{"compound": "Ti4O3N", "space_group": "#221", "method": "r2SCAN meta-GGA", "bulk modulus B [GPa]": 230}
{"compound": "RhSn", "space_group": "Pnma", "method": "r2SCAN meta-GGA", "bulk modulus B [GPa]": 130}
{"compound": "ZnW6O12", "space_group": "R-3", "method": "r2SCAN meta-GGA", "bulk modulus B [GPa]": 129}
{"compound": "Ni2GaO4", "space_group": "Pmma", "method": "r2SCAN meta-GGA", "bulk modulus B [GPa]": 208}
{"compound": "Bi4As4O11S", "space_group": "#2", "method": "r2SCAN+D4", "bulk modulus B [GPa]": 30}
{"compound": "SrAg2SiSe4", "space_group": "Ama2", "method": "r2SCAN meta-GGA", "bulk modulus B [GPa]": 40}
{"compound": "Cu2Pd3O8", "space_group": "#12", "method": "r2SCAN+U", "bulk modulus B [GPa]": 134}
{"compound": "Li3Y13O10N6", "space_group": "#160", "method": "r2SCAN meta-GGA", "bulk modulus B [GPa]": 127}
{"compound": "PbSb2O6-type calcium metaantimonate", "method": "r2SCAN meta-GGA", "bulk modulus B [GPa]": 110}
{"compound": "HgSe4", "space_group": "#152", "method": "r2SCAN+rVV10", "bulk modulus B [GPa]": 23}
{"compound": "SrAlSi5", "space_group": "#62", "method": "r2SCAN meta-GGA", "bulk modulus B [GPa]": 76}
{"compound": "AgCuZnSiTe4", "space_group": "I-4", "method": "r2SCAN+rVV10", "bulk modulus B [GPa]": 55}
{"compound": "SrHfV2O8", "space_group": "#2", "method": "r2SCAN meta-GGA", "bulk modulus B [GPa]": 103}
{"compound": "CaMgSn2Sb4", "space_group": "#166", "method": "r2SCAN+rVV10", "bulk modulus B [GPa]": 51}
{"compound": "cubic CuTi2S4", "method": "r2SCAN meta-GGA", "bulk modulus B [GPa]": 100}
{"compound": "α-lead dioxide", "expt.": "bulk modulus 141 GPa (II)", "method": "r2SCAN meta-GGA", "bulk modulus B [GPa]": 125}
{"compound": "YCu3Sc2S6", "space_group": "#62", "method": "r2SCAN meta-GGA", "bulk modulus B [GPa]": 81}
{"compound": "spinel Cu2GeO4", "space_group": "#141", "method": "r2SCAN+U", "bulk modulus B [GPa]": 122}
{"compound": "LaSm2Th4N7", "space_group": "#166", "method": "r2SCAN meta-GGA", "bulk modulus B [GPa]": 166}
{"compound": "Cu3In", "space_group": "#194", "method": "r2SCAN+rVV10", "bulk modulus B [GPa]": 132}
{"compound": "TiSb2S5", "space_group": "#12", "method": "r2SCAN+D4", "bulk modulus B [GPa]": 22}
{"compound": "La2TeBr2", "space_group": "R-3m", "method": "r2SCAN+rVV10", "bulk modulus B [GPa]": 25}
{"compound": "ErLuH2O2", "space_group": "#115", "method": "r2SCAN meta-GGA", "bulk modulus B [GPa]": 145}
{"compound": "Lu2Hf2N3", "space_group": "#12", "method": "r2SCAN meta-GGA", "bulk modulus B [GPa]": 179}